Computed values

Sn3GeS4Se4 (P222) | rVV10 | mean atomic volume: 30.2 Å³/atom